Simulation summary

compound	space group	case	method	volume [Å³/atom]
CsPbTlCl₆ (cesium lead thallium chloride)	P312	ε_biax = -1% in the (112̄0) plane	r2SCAN+SOC	38
NiAu₂Zn intermetallic	I4̄m2	-	DFT-PBEsol	14
WAlSeS3	Amm2	-	hybrid DFT (HSE06)	20
C₄NbSi₂Ta	P3m1	ε_biax = -3% in the (101̄0) plane	DFT-PBEsol	12